Relaxed structures from a DFT study of these cases:
- tris(methylcyclopentadienyl)yttrium adsorbed on bare TiN(100)
- the reaction Y(MeCp)3 → Y(MeCp)2* + MeCp* (Y(MeCp)3 = tris(methylcyclopentadienyl)yttrium) on bare TiN(100)
- the reaction Y(MeCp)3 → C18H20Y* + H* (by C-H scission, on the surface's metal atoms; Y(MeCp)3 = tris(methylcyclopentadienyl)yttrium) on bare TiN(100)
- the reaction Y(MeCp)3 → C18H20Y* + H* (by C-H scission, with the H going to the surface's N; Y(MeCp)3 = tris(methylcyclopentadienyl)yttrium) on bare TiN(100)

They can include metastable forms and reference structures, such as a clean host or a free molecule. Learned potentials proposed many of the starting structures, and made any amorphous part.

A slab (C18H21N52Ti52Y), relaxed in r2SCAN+rVV10 with the first 52 atoms held:
144
Lattice="10.77 0 0 0 10.77 0 0 0 30" pbc="T T F"
N 0 0 6
Ti 2.071 0.414 6
N 4.142 0.828 6
Ti 6.214 1.243 6
N 8.285 1.657 6
Ti 10.356 2.071 6
N 1.657 2.485 6
Ti 3.728 2.9 6
N 5.799 3.314 6
Ti 7.87 3.728 6
N 9.942 4.142 6
Ti 1.243 4.557 6
N 3.314 4.971 6
Ti 5.385 5.385 6
N 7.456 5.799 6
Ti 9.527 6.214 6
N 0.828 6.628 6
Ti 2.9 7.042 6
N 4.971 7.456 6
Ti 7.042 7.87 6
N 9.113 8.285 6
Ti 0.414 8.699 6
N 2.485 9.113 6
Ti 4.557 9.527 6
N 6.628 9.942 6
Ti 8.699 10.356 6
Ti 0 0 8.112
N 2.071 0.414 8.112
Ti 4.142 0.828 8.112
N 6.214 1.243 8.112
Ti 8.285 1.657 8.112
N 10.356 2.071 8.112
Ti 1.657 2.485 8.112
N 3.728 2.9 8.112
Ti 5.799 3.314 8.112
N 7.87 3.728 8.112
Ti 9.942 4.142 8.112
N 1.243 4.557 8.112
Ti 3.314 4.971 8.112
N 5.385 5.385 8.112
Ti 7.456 5.799 8.112
N 9.527 6.214 8.112
Ti 0.828 6.628 8.112
N 2.9 7.042 8.112
Ti 4.971 7.456 8.112
N 7.042 7.87 8.112
Ti 9.113 8.285 8.112
N 0.414 8.699 8.112
Ti 2.485 9.113 8.112
N 4.557 9.527 8.112
Ti 6.628 9.942 8.112
N 8.699 10.356 8.112
Ti 2.072 0.414 10.223
N 4.142 0.83 10.243
Ti 6.212 1.243 10.228
N 8.283 1.657 10.242
Ti 10.354 2.071 10.225
N 1.656 2.487 10.24
Ti 3.727 2.906 10.235
N 5.796 3.315 10.245
Ti 7.864 3.729 10.226
N 9.94 4.142 10.24
Ti 1.245 4.565 10.231
N 3.313 4.972 10.239
Ti 5.377 5.385 10.235
N 7.456 5.8 10.245
Ti 9.536 6.215 10.236
N 0.83 6.628 10.24
Ti 2.896 7.038 10.219
N 4.971 7.456 10.242
Ti 7.045 7.869 10.227
N 9.114 8.284 10.243
Ti 0.416 8.691 10.235
N 2.487 9.113 10.241
Ti 4.559 9.527 10.227
N 6.628 9.941 10.242
Ti 8.699 10.354 10.228
N 0.001 10.768 10.241
Ti 0.001 0 12.236
Ti 4.14 0.828 12.239
Ti 8.284 1.656 12.239
Ti 1.656 2.48 12.23
Ti 5.796 3.315 12.242
Ti 9.935 4.138 12.229
Ti 7.453 5.8 12.24
Ti 4.969 7.458 12.239
Ti 9.114 8.283 12.239
Ti 2.492 9.113 12.235
Ti 6.628 9.941 12.239
Ti 3.31 4.984 12.257
Ti 0.842 6.628 12.267
N 2.909 7.057 12.33
N 2.07 0.414 12.395
N 6.213 1.243 12.395
N 10.354 2.07 12.394
N 3.724 2.898 12.406
N 7.868 3.726 12.395
N 1.233 4.542 12.355
N 5.387 5.389 12.399
N 9.525 6.209 12.407
N 7.044 7.871 12.396
N 0.417 8.7 12.385
N 4.558 9.529 12.395
N 8.7 10.355 12.397
H 2.681 4.487 14.665
H 0.387 5.93 14.672
H 0.667 9.353 14.894
C 2.574 5.521 14.976
C 1.37 6.281 14.971
H 0.492 3.493 15.162
H 9.157 5.206 15.365
C 3.587 6.331 15.533
C 1.642 7.554 15.542
H 4.625 6.049 15.65
C 0.654 8.659 15.742
H 10.403 8.274 15.81
C 3.019 7.582 15.856
C 0.458 3.57 16.241
H 3.541 8.413 16.307
C 9.037 4.948 16.421
H 8.164 4.291 16.488
H 0.866 9.237 16.644
H 2.252 2.412 16.872
C 10.253 4.273 16.977
H 8.789 5.865 16.964
C 1.395 3.014 17.141
Y 1.775 5.642 17.473
C 10.579 4.125 18.353
C 0.978 3.338 18.454
H 2.331 8.728 18.469
H 4.476 7.118 18.583
C 2.377 7.761 18.947
C 3.506 6.917 19.012
H 10.39 8.335 19.028
H 9.999 4.514 19.179
H 1.471 3.041 19.367
C 1.307 7.14 19.643
C 3.14 5.763 19.747
C 10.718 7.724 19.873
H 3.785 4.929 19.987
H 9.97 6.947 20.041
C 1.795 5.915 20.15
H 1.22 5.205 20.726
H 10.715 8.372 20.754

A slab (C18H21N52Ti52Y), relaxed in r2SCAN+rVV10 with the first 52 atoms held:
144
Lattice="10.77 0 0 0 10.77 0 0 0 30" pbc="T T F"
N 0 0 6
Ti 2.071 0.414 6
N 4.142 0.828 6
Ti 6.214 1.243 6
N 8.285 1.657 6
Ti 10.356 2.071 6
N 1.657 2.485 6
Ti 3.728 2.9 6
N 5.799 3.314 6
Ti 7.87 3.728 6
N 9.942 4.142 6
Ti 1.243 4.557 6
N 3.314 4.971 6
Ti 5.385 5.385 6
N 7.456 5.799 6
Ti 9.527 6.214 6
N 0.828 6.628 6
Ti 2.9 7.042 6
N 4.971 7.456 6
Ti 7.042 7.87 6
N 9.113 8.285 6
Ti 0.414 8.699 6
N 2.485 9.113 6
Ti 4.557 9.527 6
N 6.628 9.942 6
Ti 8.699 10.356 6
Ti 0 0 8.112
N 2.071 0.414 8.112
Ti 4.142 0.828 8.112
N 6.214 1.243 8.112
Ti 8.285 1.657 8.112
N 10.356 2.071 8.112
Ti 1.657 2.485 8.112
N 3.728 2.9 8.112
Ti 5.799 3.314 8.112
N 7.87 3.728 8.112
Ti 9.942 4.142 8.112
N 1.243 4.557 8.112
Ti 3.314 4.971 8.112
N 5.385 5.385 8.112
Ti 7.456 5.799 8.112
N 9.527 6.214 8.112
Ti 0.828 6.628 8.112
N 2.9 7.042 8.112
Ti 4.971 7.456 8.112
N 7.042 7.87 8.112
Ti 9.113 8.285 8.112
N 0.414 8.699 8.112
Ti 2.485 9.113 8.112
N 4.557 9.527 8.112
Ti 6.628 9.942 8.112
N 8.699 10.356 8.112
N 0.001 0.002 10.244
Ti 2.071 0.422 10.234
N 4.142 0.828 10.242
Ti 6.213 1.24 10.228
N 8.286 1.658 10.243
Ti 10.361 2.071 10.235
N 1.657 2.487 10.239
Ti 3.724 2.903 10.217
N 5.8 3.312 10.24
Ti 7.869 3.728 10.224
N 9.943 4.143 10.242
Ti 1.251 4.555 10.232
N 3.315 4.97 10.239
Ti 5.378 5.382 10.234
N 7.455 5.798 10.241
Ti 9.528 6.215 10.226
N 0.828 6.628 10.242
Ti 2.9 7.033 10.237
N 4.97 7.454 10.243
Ti 7.041 7.869 10.228
N 9.113 8.286 10.242
Ti 0.416 8.702 10.226
N 2.486 9.113 10.245
Ti 4.555 9.525 10.225
N 6.627 9.94 10.242
Ti 8.699 10.358 10.228
Ti 0.001 0.004 12.241
Ti 4.144 0.83 12.238
Ti 8.284 1.659 12.24
Ti 5.797 3.308 12.235
Ti 9.937 4.144 12.233
Ti 7.454 5.798 12.236
Ti 0.826 6.632 12.233
Ti 4.97 7.456 12.237
Ti 9.112 8.284 12.239
Ti 2.486 9.116 12.24
Ti 6.627 9.941 12.238
Ti 1.669 2.488 12.252
N 3.742 2.89 12.324
Ti 3.316 4.955 12.267
N 2.074 0.413 12.399
N 6.215 1.241 12.395
N 10.354 2.075 12.405
N 7.87 3.729 12.399
N 1.23 4.564 12.361
N 5.388 5.382 12.38
N 9.526 6.215 12.396
N 2.896 7.044 12.408
N 7.041 7.87 12.398
N 0.413 8.701 12.396
N 4.558 9.525 12.395
N 8.699 10.356 12.394
H 1.242 3.245 14.729
H 2.796 5.463 14.702
C 2.291 3.294 14.996
C 3.11 4.458 14.967
H 6.436 4.7 15.063
H 5.318 6.042 15.275
C 4.402 4.108 15.449
H 0.388 5.46 15.357
C 3.08 2.23 15.484
H 2.188 7.471 15.492
H 2.756 1.204 15.594
C 5.562 5.039 15.63
C 4.377 2.727 15.737
H 5.208 2.152 16.121
C 0.529 5.465 16.431
C 2.039 7.57 16.57
H 5.875 5.111 16.676
H 1.457 8.484 16.729
H 3.017 7.731 17.032
H 10.083 3.721 17.094
C 1.329 6.383 17.143
C 10.747 4.538 17.343
Y 2.596 4.017 17.497
H 5.696 3.288 18.306
H 3.987 1.217 18.414
C 1.248 6.028 18.518
C 0.403 4.903 18.642
C 4.754 3.264 18.834
C 3.861 2.174 18.899
H 5.472 5.992 19.027
H 1.72 6.563 19.331
C 4.224 4.329 19.61
H 0.13 4.407 19.561
C 2.766 2.56 19.71
C 4.89 5.642 19.883
H 1.916 1.943 19.966
H 4.165 6.417 20.137
C 3.004 3.877 20.159
H 5.583 5.559 20.725
H 2.355 4.458 20.797

A slab (C18H21N52Ti52Y), relaxed in r2SCAN+rVV10 with the first 52 atoms held:
144
Lattice="10.77 0 0 0 10.77 0 0 0 30" pbc="T T F"
N 0 0 6
Ti 2.071 0.414 6
N 4.142 0.828 6
Ti 6.214 1.243 6
N 8.285 1.657 6
Ti 10.356 2.071 6
N 1.657 2.485 6
Ti 3.728 2.9 6
N 5.799 3.314 6
Ti 7.87 3.728 6
N 9.942 4.142 6
Ti 1.243 4.557 6
N 3.314 4.971 6
Ti 5.385 5.385 6
N 7.456 5.799 6
Ti 9.527 6.214 6
N 0.828 6.628 6
Ti 2.9 7.042 6
N 4.971 7.456 6
Ti 7.042 7.87 6
N 9.113 8.285 6
Ti 0.414 8.699 6
N 2.485 9.113 6
Ti 4.557 9.527 6
N 6.628 9.942 6
Ti 8.699 10.356 6
Ti 0 0 8.112
N 2.071 0.414 8.112
Ti 4.142 0.828 8.112
N 6.214 1.243 8.112
Ti 8.285 1.657 8.112
N 10.356 2.071 8.112
Ti 1.657 2.485 8.112
N 3.728 2.9 8.112
Ti 5.799 3.314 8.112
N 7.87 3.728 8.112
Ti 9.942 4.142 8.112
N 1.243 4.557 8.112
Ti 3.314 4.971 8.112
N 5.385 5.385 8.112
Ti 7.456 5.799 8.112
N 9.527 6.214 8.112
Ti 0.828 6.628 8.112
N 2.9 7.042 8.112
Ti 4.971 7.456 8.112
N 7.042 7.87 8.112
Ti 9.113 8.285 8.112
N 0.414 8.699 8.112
Ti 2.485 9.113 8.112
N 4.557 9.527 8.112
Ti 6.628 9.942 8.112
N 8.699 10.356 8.112
N 0 -0.001 10.242
Ti 2.067 0.413 10.233
N 4.142 0.828 10.241
Ti 6.215 1.243 10.227
N 8.286 1.656 10.244
Ti 10.357 2.067 10.23
N 1.656 2.485 10.245
Ti 3.726 2.899 10.228
N 5.799 3.314 10.242
Ti 7.871 3.731 10.226
N 9.942 4.143 10.244
Ti 1.242 4.557 10.23
N 3.312 4.971 10.244
Ti 5.383 5.386 10.227
N 7.456 5.801 10.243
Ti 9.529 6.221 10.235
N 0.828 6.627 10.242
Ti 2.896 7.041 10.232
N 4.971 7.456 10.244
Ti 7.048 7.871 10.234
N 9.113 8.285 10.241
Ti 0.41 8.699 10.213
N 2.486 9.112 10.236
Ti 4.558 9.527 10.225
N 6.629 9.942 10.242
Ti 8.704 10.35 10.234
Ti 4.142 0.827 12.236
Ti 8.286 1.659 12.237
Ti 1.654 2.485 12.24
Ti 5.799 3.314 12.238
Ti 9.943 4.142 12.238
Ti 3.311 4.971 12.24
Ti 7.455 5.801 12.238
Ti 0.828 6.638 12.249
Ti 4.97 7.457 12.239
Ti 2.486 9.112 12.23
Ti 6.628 9.942 12.235
Ti 9.125 8.287 12.264
N 0.423 8.696 12.308
Ti 0.001 10.757 12.253
N 2.072 0.412 12.391
N 6.213 1.244 12.395
N 10.354 2.072 12.404
N 3.728 2.899 12.396
N 7.869 3.728 12.395
N 1.243 4.555 12.401
N 5.384 5.385 12.394
N 9.525 6.207 12.379
N 2.902 7.043 12.397
N 7.04 7.871 12.404
N 4.558 9.529 12.396
N 8.693 10.362 12.376
H 8.536 8.815 14.898
C 9.608 8.733 15.04
H 10.268 0.094 15.089
H 2.264 0.274 15.109
H 9.942 6.531 15.138
C 10.525 9.815 15.13
C 10.348 7.531 15.178
H 3.175 9.534 15.157
C 0.932 7.877 15.371
C 1.046 9.292 15.37
H 1.757 7.191 15.494
C 2.316 10.063 15.583
H 10.183 1.932 16.154
H 2.543 10.218 16.646
H 8.152 0.269 16.699
H 0.962 1.476 16.865
H 0.9 5.639 17.039
C 10.693 1.721 17.096
H 3.159 7.196 17.491
C 8.739 0.078 17.587
Y 10.389 8.71 17.595
H 10.705 2.652 17.671
C 9.996 0.646 17.871
C 0.575 6.183 17.914
H 9.192 5.634 18.053
C 10.034 6.192 18.437
C 2.854 7.266 18.537
C 1.386 7.026 18.705
C 8.364 10.008 18.671
H 7.436 9.46 18.76
H 3.147 8.25 18.909
C 10.411 0.134 19.132
H 3.439 6.528 19.093
C 10.035 7.01 19.592
C 9.386 10.078 19.64
H 0.546 0.416 19.655
C 0.566 7.531 19.752
H 9.186 7.2 20.23
H 0.899 8.188 20.543
H 9.397 9.571 20.591

A slab (C18H21N52Ti52Y), relaxed in r2SCAN+rVV10 with the first 52 atoms held:
144
Lattice="10.77 0 0 0 10.77 0 0 0 30" pbc="T T F"
N 0 0 6
Ti 2.071 0.414 6
N 4.142 0.828 6
Ti 6.214 1.243 6
N 8.285 1.657 6
Ti 10.356 2.071 6
N 1.657 2.485 6
Ti 3.728 2.9 6
N 5.799 3.314 6
Ti 7.87 3.728 6
N 9.942 4.142 6
Ti 1.243 4.557 6
N 3.314 4.971 6
Ti 5.385 5.385 6
N 7.456 5.799 6
Ti 9.527 6.214 6
N 0.828 6.628 6
Ti 2.9 7.042 6
N 4.971 7.456 6
Ti 7.042 7.87 6
N 9.113 8.285 6
Ti 0.414 8.699 6
N 2.485 9.113 6
Ti 4.557 9.527 6
N 6.628 9.942 6
Ti 8.699 10.356 6
Ti 0 0 8.112
N 2.071 0.414 8.112
Ti 4.142 0.828 8.112
N 6.214 1.243 8.112
Ti 8.285 1.657 8.112
N 10.356 2.071 8.112
Ti 1.657 2.485 8.112
N 3.728 2.9 8.112
Ti 5.799 3.314 8.112
N 7.87 3.728 8.112
Ti 9.942 4.142 8.112
N 1.243 4.557 8.112
Ti 3.314 4.971 8.112
N 5.385 5.385 8.112
Ti 7.456 5.799 8.112
N 9.527 6.214 8.112
Ti 0.828 6.628 8.112
N 2.9 7.042 8.112
Ti 4.971 7.456 8.112
N 7.042 7.87 8.112
Ti 9.113 8.285 8.112
N 0.414 8.699 8.112
Ti 2.485 9.113 8.112
N 4.557 9.527 8.112
Ti 6.628 9.942 8.112
N 8.699 10.356 8.112
N 0.001 0.001 10.243
Ti 2.071 0.42 10.231
N 4.142 0.829 10.243
Ti 6.213 1.241 10.227
N 8.285 1.659 10.242
Ti 10.358 2.071 10.232
N 1.657 2.487 10.241
Ti 3.725 2.906 10.224
N 5.799 3.312 10.242
Ti 7.868 3.729 10.225
N 9.943 4.143 10.241
Ti 1.253 4.557 10.233
N 3.315 4.97 10.239
Ti 5.377 5.382 10.232
N 7.455 5.799 10.241
Ti 9.529 6.215 10.225
N 0.828 6.628 10.239
Ti 2.9 7.032 10.238
N 4.97 7.455 10.24
Ti 7.042 7.87 10.227
N 9.114 8.286 10.242
Ti 0.416 8.701 10.227
N 2.486 9.113 10.243
Ti 4.556 9.525 10.225
N 6.628 9.941 10.242
Ti 8.699 10.358 10.228
Ti 0 0.002 12.241
Ti 4.144 0.829 12.239
Ti 8.284 1.659 12.239
Ti 1.665 2.485 12.245
Ti 5.798 3.309 12.238
Ti 9.937 4.144 12.233
Ti 7.455 5.799 12.234
Ti 0.824 6.633 12.23
Ti 4.973 7.458 12.233
Ti 9.112 8.284 12.239
Ti 2.486 9.118 12.239
Ti 6.628 9.942 12.238
N 3.738 2.889 12.349
Ti 3.318 4.956 12.276
N 2.073 0.414 12.4
N 6.215 1.24 12.394
N 10.355 2.074 12.402
N 7.87 3.729 12.399
N 1.231 4.562 12.367
N 5.39 5.385 12.371
N 9.527 6.215 12.393
N 2.898 7.048 12.397
N 7.041 7.87 12.397
N 0.413 8.701 12.395
N 4.558 9.526 12.395
N 8.699 10.356 12.394
H 2.953 5.727 14.562
H 1.383 3.541 14.817
C 3.25 4.76 14.958
H 6.519 5.051 14.976
C 2.416 3.62 15.126
H 0.551 5.856 15.102
H 2.57 7.808 15.112
H 5.428 6.403 15.253
C 4.523 4.473 15.53
C 5.693 5.404 15.605
C 3.174 2.632 15.786
H 1.504 8.972 15.881
H 2.836 1.633 16.03
C 4.47 3.149 16.011
C 2.173 8.127 16.081
C 0.656 6.018 16.168
H 5.278 2.63 16.507
H 6.086 5.492 16.622
H 3.003 8.506 16.682
C 1.438 7.023 16.777
H 10.166 4.391 17.018
C 0.059 5.232 17.178
Y 2.661 4.709 17.5
C 1.3 6.863 18.183
C 0.441 5.769 18.429
H 5.723 4.06 18.504
H 5.574 6.827 18.783
H 3.965 2.065 18.897
H 1.748 7.504 18.929
C 4.767 4.14 19.003
C 3.848 3.091 19.216
H 0.131 5.406 19.398
C 4.243 5.326 19.579
C 4.93 6.654 19.649
H 4.215 7.477 19.707
C 2.743 3.624 19.924
C 3 4.991 20.161
H 1.874 3.073 20.255
H 5.567 6.718 20.536
H 2.348 5.679 20.678

A slab (C18H21N52Ti52Y), relaxed in r2SCAN+rVV10 with the first 52 atoms held:
144
Lattice="10.77 0 0 0 10.77 0 0 0 30" pbc="T T F"
N 0 0 6
Ti 2.071 0.414 6
N 4.142 0.828 6
Ti 6.214 1.243 6
N 8.285 1.657 6
Ti 10.356 2.071 6
N 1.657 2.485 6
Ti 3.728 2.9 6
N 5.799 3.314 6
Ti 7.87 3.728 6
N 9.942 4.142 6
Ti 1.243 4.557 6
N 3.314 4.971 6
Ti 5.385 5.385 6
N 7.456 5.799 6
Ti 9.527 6.214 6
N 0.828 6.628 6
Ti 2.9 7.042 6
N 4.971 7.456 6
Ti 7.042 7.87 6
N 9.113 8.285 6
Ti 0.414 8.699 6
N 2.485 9.113 6
Ti 4.557 9.527 6
N 6.628 9.942 6
Ti 8.699 10.356 6
Ti 0 0 8.112
N 2.071 0.414 8.112
Ti 4.142 0.828 8.112
N 6.214 1.243 8.112
Ti 8.285 1.657 8.112
N 10.356 2.071 8.112
Ti 1.657 2.485 8.112
N 3.728 2.9 8.112
Ti 5.799 3.314 8.112
N 7.87 3.728 8.112
Ti 9.942 4.142 8.112
N 1.243 4.557 8.112
Ti 3.314 4.971 8.112
N 5.385 5.385 8.112
Ti 7.456 5.799 8.112
N 9.527 6.214 8.112
Ti 0.828 6.628 8.112
N 2.9 7.042 8.112
Ti 4.971 7.456 8.112
N 7.042 7.87 8.112
Ti 9.113 8.285 8.112
N 0.414 8.699 8.112
Ti 2.485 9.113 8.112
N 4.557 9.527 8.112
Ti 6.628 9.942 8.112
N 8.699 10.356 8.112
N 10.768 0.001 10.243
Ti 2.068 0.416 10.226
N 4.142 0.828 10.242
Ti 6.218 1.248 10.218
N 8.284 1.657 10.24
Ti 10.347 2.07 10.237
N 1.657 2.485 10.245
Ti 3.735 2.9 10.235
N 5.8 3.313 10.24
Ti 7.867 3.721 10.232
N 9.943 4.142 10.241
Ti 1.248 4.556 10.227
N 3.316 4.97 10.244
Ti 5.385 5.379 10.235
N 7.457 5.798 10.24
Ti 9.529 6.213 10.226
N 0.83 6.628 10.242
Ti 2.901 7.042 10.228
N 4.971 7.455 10.243
Ti 7.041 7.871 10.223
N 9.112 8.286 10.241
Ti 0.414 8.7 10.228
N 2.485 9.114 10.242
Ti 4.555 9.528 10.228
N 6.626 9.942 10.24
Ti 8.696 10.364 10.234
Ti 10.769 0.002 12.238
Ti 4.144 0.827 12.239
Ti 1.66 2.484 12.24
Ti 9.947 4.145 12.232
Ti 3.317 4.97 12.242
Ti 7.458 5.805 12.23
Ti 0.829 6.629 12.239
Ti 4.972 7.457 12.24
Ti 9.112 8.287 12.236
Ti 2.485 9.114 12.238
Ti 6.623 9.943 12.234
N 6.204 1.229 12.326
Ti 8.27 1.656 12.267
Ti 5.802 3.301 12.257
N 2.069 0.413 12.395
N 10.358 2.075 12.409
N 3.726 2.896 12.399
N 7.88 3.741 12.359
N 1.245 4.558 12.396
N 5.389 5.387 12.405
N 9.529 6.215 12.394
N 2.9 7.042 12.395
N 7.043 7.871 12.398
N 0.413 8.7 12.396
N 4.555 9.526 12.394
N 8.697 10.353 12.383
H 8.734 2.158 14.697
H 6.578 3.799 14.708
C 7.718 1.888 14.97
C 6.588 2.754 14.991
H 7.863 9.358 15.023
H 10.754 2.82 15.328
H 8.781 4.63 15.289
H 9.227 10.408 15.372
C 7.321 0.622 15.48
C 5.496 2.017 15.499
H 4.484 2.384 15.608
C 8.196 10.189 15.655
C 5.943 0.707 15.776
H 5.338 10.677 16.179
C 0.104 2.903 16.412
C 8.823 4.485 16.362
H 1.053 3.42 16.589
H 8.189 9.822 16.685
H 0.212 1.891 16.814
C 9.738 3.652 17.036
H 7.156 5.769 17.096
C 7.955 5.072 17.311
Y 7.334 2.477 17.487
H 6.462 10.195 18.345
C 9.442 3.743 18.425
H 4.487 1.239 18.499
C 8.356 4.631 18.594
C 6.504 0.371 18.865
C 5.465 1.322 18.951
H 9.227 10.332 18.955
H 9.99 3.25 19.216
H 7.908 4.92 19.532
C 7.618 0.852 19.601
C 5.932 2.402 19.739
C 8.906 0.125 19.835
H 5.369 3.287 20.004
H 9.708 0.812 20.108
C 7.247 2.098 20.152
H 8.804 10.174 20.651
H 7.882 2.721 20.765

A slab (C18H21N52Ti52Y, net moment 1 μB), relaxed in r2SCAN+rVV10 with the first 52 atoms held:
144
Lattice="10.77 0 0 0 10.77 0 0 0 30" pbc="T T F"
N 0 0 6
Ti 2.071 0.414 6
N 4.142 0.828 6
Ti 6.213 1.243 6
N 8.285 1.657 6
Ti 10.356 2.071 6
N 1.657 2.485 6
Ti 3.728 2.9 6
N 5.799 3.314 6
Ti 7.87 3.728 6
N 9.941 4.142 6
Ti 1.243 4.557 6
N 3.314 4.971 6
Ti 5.385 5.385 6
N 7.456 5.799 6
Ti 9.527 6.213 6
N 0.828 6.628 6
Ti 2.9 7.042 6
N 4.971 7.456 6
Ti 7.042 7.87 6
N 9.113 8.285 6
Ti 0.414 8.699 6
N 2.485 9.113 6
Ti 4.557 9.527 6
N 6.628 9.941 6
Ti 8.699 10.356 6
Ti 0 0 8.112
N 2.071 0.414 8.112
Ti 4.142 0.828 8.112
N 6.213 1.243 8.112
Ti 8.285 1.657 8.112
N 10.356 2.071 8.112
Ti 1.657 2.485 8.112
N 3.728 2.9 8.112
Ti 5.799 3.314 8.112
N 7.87 3.728 8.112
Ti 9.941 4.142 8.112
N 1.243 4.557 8.112
Ti 3.314 4.971 8.112
N 5.385 5.385 8.112
Ti 7.456 5.799 8.112
N 9.527 6.213 8.112
Ti 0.828 6.628 8.112
N 2.9 7.042 8.112
Ti 4.971 7.456 8.112
N 7.042 7.87 8.112
Ti 9.113 8.285 8.112
N 0.414 8.699 8.112
Ti 2.485 9.113 8.112
N 4.557 9.527 8.112
Ti 6.628 9.941 8.112
N 8.699 10.356 8.112
N 0.002 0.002 10.249
Ti 2.067 0.418 10.185
N 4.144 0.83 10.247
Ti 6.217 1.263 10.23
Ti 10.353 2.066 10.248
Ti 3.73 2.889 10.233
Ti 1.242 4.547 10.225
N 3.314 4.968 10.243
Ti 5.399 5.369 10.233
N 7.456 5.791 10.248
Ti 9.518 6.202 10.234
N 0.827 6.626 10.238
Ti 2.897 7.045 10.218
N 4.969 7.455 10.234
Ti 7.044 7.854 10.221
N 9.116 8.288 10.238
Ti 0.422 8.708 10.228
N 2.486 9.114 10.243
Ti 4.546 9.54 10.224
N 6.627 9.944 10.236
Ti 8.706 10.377 10.233
N 8.284 1.663 10.253
N 1.655 2.484 10.253
N 5.8 3.314 10.257
Ti 7.863 3.725 10.348
N 9.94 4.138 10.267
N 2.084 0.406 12.211
Ti 3.299 4.971 12.234
Ti 0.839 6.644 12.231
Ti 4.945 7.461 12.218
Ti 9.128 8.298 12.222
Ti 6.61 9.939 12.217
Ti 0.049 -0.001 12.291
Ti 4.114 0.812 12.286
Ti 8.298 1.623 12.295
Ti 1.669 2.45 12.301
Ti 5.742 3.3 12.309
Ti 9.992 4.147 12.266
Ti 7.446 5.834 12.293
N 7.038 7.892 12.339
Ti 2.49 9.136 12.274
N 6.202 1.223 12.358
N 10.359 2.068 12.373
N 3.724 2.91 12.359
N 1.242 4.556 12.403
N 5.365 5.401 12.365
N 9.536 6.228 12.383
N 2.899 7.043 12.382
N 0.415 8.692 12.363
N 4.567 9.517 12.358
N 8.705 10.34 12.362
N 7.871 3.73 12.574
H 7.134 7.024 14.245
H 8.639 0.573 14.316
H 6.003 0.797 14.836
C 1.565 1.486 14.837
H 9.965 6.608 14.819
C 0.974 0.193 14.878
C 2.968 1.321 14.911
H 1.032 2.431 14.892
H 0.992 8.103 14.899
H 3.697 2.12 14.96
Y 7.526 3.673 14.994
C 7.13 6.293 15.047
C 2.011 10.002 14.99
C 3.239 10.709 14.989
H 10.692 10.746 15.04
C 8.186 1.161 15.107
H 4.207 10.252 15.148
H 4.978 5.698 15.173
H 2.736 7.974 15.17
C 6.809 1.17 15.448
C 1.846 8.568 15.396
C 5.964 5.703 15.615
C 9.573 6.705 15.835
C 8.211 6.104 15.953
H 9.542 7.774 16.072
C 8.9 1.758 16.19
H 9.976 1.831 16.277
H 10.281 6.24 16.524
H 1.672 8.49 16.475
C 6.68 1.775 16.712
C 6.332 5.128 16.843
C 7.718 5.37 17.044
H 5.752 1.921 17.248
C 7.975 2.106 17.192
H 5.677 4.593 17.516
H 8.298 5.081 17.906
C 8.303 2.561 18.576
H 9.257 3.089 18.614
H 7.53 3.209 18.99
H 8.386 1.695 19.238
